DFT results

Within r2SCAN+rVV10, monoclinic Zr2TiTe6 (C2/m, #12) is found to have a shear modulus of 19.6 GPa, a tensile modulus of 47.6 GPa, a Poisson's ratio of 0.22, a D_calc of 6.18 g cm⁻³, a bulk modulus −V(∂P/∂V) of 25.7 GPa and a universal elastic anisotropy index of 1.2.